Calculated properties

Calculations on NbRh3Al2 (P4/mmm) with r2SCAN (remark: metallic, and in good metals electrons carry most of the heat) yield a bulk over shear modulus of 1.87, a longitudinal sound speed of 6.55 km/s, a transverse sound speed of 3.66 km/s, a mean sound speed of 4.07 km/s, a Debye temperature of 503 K and a minimum lattice thermal conductivity of 1.3 W/(m K).